First-principles data

We ran r2SCAN meta-GGA on Pt at the Mo(001)/TiN(001) coincidence interface (0.79 nm² of interface per solute atom, surface cell ratio 8:9, relative rotation 45°, residual TiN strain -0.7% / -0.7%) (remark: not checked against measurements; an idealized interface, with no sites tried inside the TiN) and found that its ΔE<sub>seg</sub>^s, bulk Mo substitutional site → TiN fracture surface (negative if segregation is favored) is 1.31 eV.

When bcc Mo symmetric tilt Σ9 (221)/[1-10] GB with Cl solute (solute concentration at the boundary of 1 atom/0.89 nm²) is calculated with r2SCAN meta-GGA (remark: not checked against measurements), the surface binding energy of the solute relative to a substitutional site in bulk Mo, negative for binding, at the most stable site on either fracture surface is -6.63 eV.

We ran r2SCAN meta-GGA on the W impurity at the Mo(110)/bcc-Ta(110) coincidence-site-lattice interface (1 solute per 0.63 nm², 9:8 surface unit cell match, twist angle 19.5°, Ta strain 1.1% and 1.1%) (remark: not checked against measurements; an idealized interface, with no sites tried inside the Ta; an atom of the conductor has entered the other material) and found that its free-surface segregation energy of a solute from a substitutional site in bulk Mo to the Mo fracture surface (negative if bound) is 0.00 eV.